Simulation summary

| compound | symmetry | case | functional | remark | result |
|---|---|---|---|---|---|
| GeScBiTe4 | I-4m2 | - | B1WC | doubtful: it includes the strain energy of another functional's geometry | energy of mixing ΔE_mix (reference states: GeSc₂Te₄ and GeBi₂Te₄, both in space group I-4m2) 18.42 meV/atom |
| TaCo2In | Fm-3m | Sn substituting for In, 12.5% Sn | PBEsol | - | DOS within ~0.4 eV of EF 0.606 states/eV per atom; spin polarization near the Fermi level -25.07 %; cell spin magnetic moment 16.29 μ_B; largest local spin magnetic moment μ_spin 1.022 μ_B |